Formula	System	Functional	Remark	Upper limit of log10 k∞ (k∞ in s⁻¹) at 200 °C	Upper limit of log10 k∞ (k∞ in s⁻¹) at 300 °C	Upper limit of log10 k∞ (k∞ in s⁻¹) at 400 °C
the gas-phase reaction GeMe(NMe2)3 → GeMe(NMe2)2 + NMe2	-	a collision-limit estimate on ωB97M(2)//PBE0-D3(BJ)	not checked against measurements	-14.6	-8.4	-4.1
gas-phase reaction Si(NMe2)2(OiPr)2 → Si(NMe2)(OiPr)2 + NMe2	-	a collision-limit estimate on r2SCAN-D4//PBE0-D3(BJ)	not checked against measurements	-22.1	-14.6	-9.3
gas-phase reaction GaH2(SiH3) → GaH2 + SiH3	-	a collision-limit estimate on ωB97M(2)//PBE0-D3(BJ)	not checked against measurements	-15.1	-9.5	-5.6
gas-phase reaction GeEt4 → GeEt3 + Et	-	a collision-limit estimate on ωB97M(2)//PBE0-D3(BJ)	not checked against measurements	-15.3	-9.0	-4.6
gas-phase reaction SMe2 → SMe + Me	-	a collision-limit estimate on ωB97M-V//PBE0-D3(BJ)	not checked against measurements	-15.6	-9.7	-5.5
the gas-phase reaction NbCl4(NEtMe) → NbCl4 + NEtMe	-	a collision-limit estimate on PBE0-D3(BJ)	not checked against measurements	-6.2	-1.7	1.4
gas-phase reaction Cu(iPr-fmd)2 → Cu(iPr-fmd) + iPr-fmd	iPr-fmd: N,N'-diisopropylformamidinato	a collision-limit estimate on ωB97M-V//PBE0-D3(BJ)	not checked against measurements	-7.5	-2.5	1.0
gas-phase reaction ZnEt2 → ZnEt + Et	-	a collision-limit estimate on ωB97M-V//PBE0-D3(BJ)	not checked against measurements; may be wrong, to judge by measurements	-11.0	-5.7	-1.9